Calculated properties

Calculations on NiO₂Sb (C222₁) (uniaxial [100] strain of +3%, laterally clamped) with PBEsol+DMFT yield a computed VBM–CBM gap of 1.48 eV.
With rVV10, we obtain for ordered Bi₂Te₁.₅S₁.₅ (Pmn2₁) (remark: without LO-TO splitting) a top zone-centre optical mode of 251 cm⁻¹.
Calculations on Ga2BAlN3Sb (Pm) (on the lattice of Ga2BAlN3As) with PBEsol yield an electronic density of states near the Fermi level (within about 0.2 eV) of 0.071 states/eV per atom.
Calculations on Al₂BInN₄ (P-42m) (at a pressure of 10 GPa) with r2SCAN50 yield a computed direct gap Eg,dir of 6.540 eV.
Calculations on ScZrRuFe (F-43m) (-0.75% biaxial strain in the (001) plane) with MN12-L yield an electronic density of states near the Fermi level (within about 0.2 eV) of 0.423 states/eV per atom and a Fermi velocity averaged over the Fermi surface of 6.451 10⁵ m/s.
Calculations on AsBe₂P₃Sn₂ (C2) ((001)-plane biaxial strain: +2.4%, cell clamped out of plane) with HSE06 yield a computed VBM–CBM gap of 1.48 eV.
Calculations on V₂SnWS₈ (vanadium tin tungsten sulfide) (Pmm2) with r2SCAN (remark: doubtful: it includes the strain energy of another functional's geometry) yield a ΔHf of -0.70 eV per atom.
With LDA, we obtain for SrHOBr (P63mc) an effective mass of electrons of 0.34 m_e.